DFT results

crystal & space group & case & theory & computed E$_g$^dir [eV] & measured \\
\hline
ordered Ga$_{0.5}$Al$_{0.5}$N & P3m1 & (0001) biaxial strain, ε = +2% & PBEsol & 2.595 & - \\
wurtzite AlN & P6$_3$mc & (0001) biaxial strain, ε = -1% & WC & 4.324 & unstrained AlN (wurtzite, P63mc): band gap 6.1 eV (0 K) \\
ordered Ge$_{0.5}$Si$_{0.5}$C & P$\bar{4}$m2 & - & PBE & 1.839 & - \\
altaite (PbTe) & - & - & GW (G₀W₀@PBE) & 0.938 & smallest direct gap 0.32 eV (rocksalt, 300 K) \\